Calculated properties

Task: estimate the DFT-r2SCAN result for an In atom (bonded to 5 O; to 6 O without the defect; 2.58 Å from the defect) at an O vacancy (charge +2; the missing O was bonded to 3 In and 1 Zn; nearest metals In at 2.2 Å, Zn at 2.3 Å, In at 2.4 Å, In at 2.6 Å and Ga at 3.1 Å) in amorphous InGaZnO4 (remark: not checked against measurements; a learned potential made the glass; without the cell's charged background, about 0.2 eV higher per unit of positive charge; with the core hole its sign may differ).
Answer: initial-state contribution to the In 1s binding energy shift from the average over In atoms in the defect-free film 0.26 eV and initial-state contribution to the In 1s binding energy shift, referenced to the same atom with no defect present 0.49 eV